First-principles data

compound, space group, functional, result
Y5Cu4Ga, P4/mmm, PET-MAD-S 1.6 (machine-learned potential), "C44 32.31 GPa; polycrystalline Poisson's ratio ν (Hill average) 0.298; speed of sound (longitudinal, polycrystalline) 4.277 km s⁻¹; aggregate shear-wave velocity V_S 2.294 km s⁻¹; Debye characteristic temperature from elastic data 275.8 K"
Au1 C2 Li1, No. 187, r2SCAN, C44 3.14 GPa; polycrystalline Poisson's ratio ν (Hill average) 0.300